Computed values

With r2SCAN+rVV10, we obtain for rhombohedral WBSe3(0001) [R-3m, #166] an ionization potential of 5.15 eV.